Calculated properties

r2SCAN+rVV10 gives AlTeI [Pnma, #62] a bulk modulus of 18 GPa.

r2SCAN meta-GGA gives Pd2Te3 [R-3, #148] a bulk modulus of 58 GPa.

r2SCAN meta-GGA gives Ni2DyP2 [I4/mmm, #139] a bulk modulus of 160 GPa.

r2SCAN meta-GGA predicts that Ti6CN3 [P21/m, #11] has a bulk modulus of 214 GPa.